Within HSE06, Co2Ni5Pt (Immm) is found to have a computed band-gap energy of 0.00 eV.